formula & symmetry & system & functional & energy of substitution [eV] \\
\hline
CaTi3Bi4 & Fmmm, #69 & vanadium at the titanium position (site 2 of 2), 1 in 12 & hybrid DFT (HSE06) & 0.90 \\